Simulation summary

When a neutral scandium vacancy defect (v_Sc) (site 1 of 2) in Pd12NbSc3 (space group P4/mmm, tetragonal) (cell size N_atoms = 32) is calculated with SOGGA11, the average DOS within approximately ±0.4 eV of the Fermi level is 0.630 states/eV per atom.